Computed values

At the PET-OMat-S (machine-learned potential) level, Y3As2Bi [P-3m1, no. 164] ((0001) in-plane biaxial strain of -1.6%) shows a ΔE vs. the undeformed cell of 4.224 meV atom⁻¹ and a ⟨σ∥⟩ (tension positive) of -1.565 GPa. According to PET-OMAD-S (machine-learned potential), V3HfP2 [I4mm, no. 107] has a volume of 13.6 A^3/atom. According to r2SCAN meta-GGA, CdKSbCl6 [P312, no. 149] has a total (electronic + ionic) dielectric constant of 12.3. At the HSE06 hybrid DFT level, AgCuAl2Se4 [I-42m] shows a volume of 23.2 A^3/atom. At the r2SCAN meta-GGA level, Cd2Na2RbKTe4 [C222, no. 21] (remark: doubtful) shows a hole conductivity effective mass (directional harmonic mean) of 0.638 m0. According to vdW-DF3-opt2, RuGaGe [F-43m] has a volume of 16.9 A^3/atom. According to PET-MAD-S 1.6 (machine-learned potential), Zr4ZnAg3In4 [Imm2] has a shear sound speed (polycrystalline) of 2.315 km s⁻¹ and a Debye characteristic temperature from elastic data of 282.4 K. At the DFT (PBEsol) level, Al3Fe4 [I4/mmm, no. 139] (under uniaxial strain of +3% in the [001] direction) shows an electronic density of states near the Fermi level (within about 0.2 eV) of 0.690 states/eV per atom, an electron spin polarization in an energy window around EF of -14.23 %, a maximum atom-resolved spin moment of 2.003 Bohr magnetons, a ΔE vs. the undeformed cell of 2.120 meV atom⁻¹ and a uniaxial tensile stress (negative in compression) of 2.046 GPa. According to DFT (PBEsol), Al4N2PAs [R3m, no. 160] has an electronic density of states near the Fermi level (within about 0.2 eV) of 0.123 states/eV per atom. According to PET-OMat-S (machine-learned potential), GaNaS2 [P-3m1, no. 164] has an elastic stiffness c44 of 20.16 GPa, a Poisson's ratio (Hill) of 0.293, a polycrystalline longitudinal elastic wave velocity vl of 5.066 km s⁻¹, a shear sound speed (polycrystalline) of 2.740 km s⁻¹ and a Debye characteristic temperature from elastic data of 340.3 K. At the DFT (PBEsol) level, La2S2Se [Immm, no. 71] shows a directionally averaged long-wavelength refractive index of 2.429. At the HSE06 hybrid DFT level, NbTaZr2Ge2 [P-4m2, no. 115] shows a volume of 18.5 A^3/atom. According to HSE06 hybrid DFT, LaMg4 [I4/m, no. 87] has an electronic density of states near the Fermi level (within about 0.2 eV) of 0.369 states/eV per atom. According to PET-MAD-S 1.6+D3(BJ) (machine-learned potential), AlInCl6 [C2, no. 5] has an enthalpy of formation of -1.65 eV/atom. According to DFT (PBEsol), Bi2Ba5OSe [P4/mmm, no. 123] has an electron effective mass m* of 0.16 m0. At the DFT (PBEsol) level, Lu2S2Te [Immm, no. 71] shows a bulk modulus of 51 GPa. At the MACE-MPA-0+D3(BJ) (machine-learned potential) level, Ca3BBiO3 [P6_3/mmc, no. 194] shows an elastic stiffness c44 of 34.07 GPa, a Poisson's ratio (Hill) of 0.213, a polycrystalline longitudinal elastic wave velocity vl of 4.909 km s⁻¹, a shear sound speed (polycrystalline) of 2.965 km s⁻¹ and a Debye characteristic temperature from elastic data of 371.6 K. At the r2SCAN meta-GGA level, SnCu4As10 [R3m, no. 160] (remark: without LO-TO splitting) shows an ω_max(Γ) of 279 1/cm. According to r2SCAN meta-GGA, In2PbBr2I2 [C2/m] (+2.4% biaxial strain in the (100) plane, other dimensions held) has a nearest-neighbor distance averaged over all atoms of 3.204 angstrom, a shortest bond length from Pb to its first coordination sphere of 3.080 angstrom and a longest Pb–neighbour distance in the first coordination sphere of 3.260 angstrom. At the DFT (PBEsol) level, Mo2WNbSi8 [P4/mmm, no. 123] shows an enthalpy of formation of -0.55 eV/atom. At the vdW-DF2 level, SnAlAgSc [Pmmm, no. 47] (remark: without LO-TO splitting) shows an ω_max(Γ) of 214 1/cm. According to DFT (PBEsol), Gd2Si2O7 [C2/m] (+1.5% biaxial strain in the (100) plane, other dimensions held) has a magnetization M of 1.27 μ_B/atom. According to DFT (PBEsol), NiMn2Cr [P4/mmm, no. 123] (+1.5% strain along [100], no Poisson relaxation) (remark: doubtful) has a calculated bandgap energy of 0.00 eV. At the DFT-LDA level, AlNiPSe [R3m, no. 160] shows a volume of 18.8 A^3/atom. According to r2SCAN meta-GGA, AlGaO2 [R-3m, no. 166] (under uniaxial strain of -2.4% in the [1-100] direction) has a calculated bandgap energy of 0.00 eV. At the DFT-LDA level, Pt3Nb [Pm-3m, no. 221] shows an electronic density of states near the Fermi level (within about 0.2 eV) of 1.370 states/eV per atom and an average band velocity magnitude at EF of 2.356 10⁵ m/s. According to BEEF-vdW, InAl3P4 [Amm2] has a volume of 22.2 A^3/atom. At the HSE06 hybrid DFT level, chalcopyrite silver aluminium diselenide (under uniaxial strain of -1% in the [001] direction) (remark: without LO-TO splitting) shows an ω_max(Γ) of 365 1/cm. At the MACE-MPA-0 (machine-learned potential) level, Ta6C3N [R3, no. 146] shows a volume of 12.8 A^3/atom. According to rev-vdW-DF2, In2ZnAg [Amm2, no. 38] has an electronic density of states near the Fermi level (within about 0.2 eV) of 0.326 states/eV per atom and an average band velocity magnitude at EF of 11.41 10⁵ m/s. At the r2SCAN meta-GGA level, NiRaBr6 [R-3m, no. 166] shows a volume of 30.0 A^3/atom. According to optB88-vdW, Ag3LiI4 [I-42m, no. 121] has a volume of 36.0 A^3/atom.